First-principles data

PaFeSb (#216)
functional: DFT (r2SCAN)
volume: 21.3 Å3/atom